DFT results

Formula & Space group & System & Functional & Remark & Surface formation energy [J m-2] \\
\hline
Yb$_{3}$AuIn$_{3}$Ge$_{2}$ & P$\bar{6}$2m & (10$\bar{1}$0) facet, 12.6 Å film & DFT-r2SCAN & - & 0.87 \\
CaMg$_{4}$Pd$_{2}$ & P4$_{2}$/mnm & (001) facet, 6.6 Å film & r2SCAN+rVV10 & - & 1.08 \\
RbBrF$_{2}$ & R$\bar{3}$m & (11$\bar{2}$0) facet, 4.6 Å film & optB88-vdW & doubtful: it includes the strain energy of another functional's geometry & 0.22 \\
Ti$_{2}$TaAl$_{9}$ & C2/m & (100) facet, 6.8 Å film & optB88-vdW & doubtful: it includes the strain energy of another functional's geometry & 1.61 \\
PbPo & Fm$\bar{3}$m & (001) facet, 16.4 Å film & DFT-r2SCAN & - & 0.20 \\
Ta$_{2}$RuPt & C2/m & (001) facet, 4.8 Å film & AM05 & doubtful: it includes the strain energy of another functional's geometry & 2.42 \\
HfAuAl & P$\bar{6}$m2 & (11$\bar{2}$0) facet, 6.6 Å film & DFT-PBEsol & - & 1.89 \\
Sc4ZrCu5 & P4/mmm & (110) surface, 9.0 Å film & DFT-HSE06 & doubtful: it includes the strain energy of another functional's geometry & 1.41 \\
Mg$_{3}$Zr$_{4}$ & P6$_{3}$/m & (0001) facet, 9.9 Å film & mBEEF & doubtful: it includes the strain energy of another functional's geometry & 1.24 \\
Ir$_{3}$PtGa$_{4}$ & P4/mmm & (110) facet, 6.2 Å film & HISS & doubtful: it includes the strain energy of another functional's geometry & 1.94 \\
Ba3Sr2Ca & Cmmm & (100) surface, 16.6 Å film & DFT-HSE06 & doubtful: it includes the strain energy of another functional's geometry & 0.32 \\
MgZn2 & C2/c & (001) surface, 4.8 Å film & DFT (LDA) & doubtful: it includes the strain energy of another functional's geometry & 0.64 \\
monoclinic AlNbO$_{4}$ & C2/m & (110) facet, 3.6 Å film & DFT (LDA) & doubtful: it includes the strain energy of another functional's geometry & 1.06 \\
ZrTi$_{3}$Ge$_{2}$ & I4mm & (100) facet, 3.7 Å film & PET-MAD-S 1.6 (machine-learned potential) & - & 2.10 \\
Hf$_{2}$CSb & P6$_{3}$/mmc & (11$\bar{2}$0) facet, 5.1 Å film & DFT-HSE06 & doubtful: it includes the strain energy of another functional's geometry & 1.91 \\
LaCoAs2 & P4/nmm & (101) surface, 10.9 Å film & DFT-r2SCAN & doubtful & 0.83 \\